First-principles data

Formula & Space group & Case & Functional & Remark & Result \\
\hline
tetragonal Fe₂PtPd & I4/mmm, tetragonal & neutral Pt-site vacancy (VPt), 32-atom cell, from the pure elements & SevenNet-l3i5 (machine-learned potential) & - & formation energy 2.47 eV \\
cubic Al₄Co₃Ru & Im-3m, cubic & - & DFT-r2SCAN & - & bulk modulus 204 GPa \\
zinc blende scandium nitride & - & S substituting for N (SN), 1 in 16 & DFT-PBE & - & net spin moment of the cell 0.995 μB; largest spin moment on one atom 0.057 μB \\
tetragonal barium aluminum tantalate & P4/mmm, tetragonal & neutral Ta-site vacancy (VTa), 40-atom cell, from the pure elements & revPBE & doubtful: it includes the strain energy of another functional's geometry & formation energy 14.20 eV \\
monoclinic WMo₂S₆ & Cm, monoclinic & neutral S-site vacancy (VS) (site 4 of 6), 27-atom cell, from the pure elements & PBE+D3(BJ) & - & formation energy 3.14 eV \\
chalcopyrite MgSnAs₂ & I-42d, tetragonal & Sb substituting for Mg (SbMg), 1 in 8 & PBE0 & doubtful & net spin moment of the cell 1 μB \\
LaPd2Sb2 & P4/nmm & (100) surface, 7.0 Å film & DFT (LDA) & doubtful: it includes the strain energy of another functional's geometry & surface energy 1.05 J/m2 \\
hexagonal Ni₆CuAg₂In₃ & P-6m2, hexagonal & - & PET-OMat-S (machine-learned potential) & - & formation energy 0.08 eV/atom \\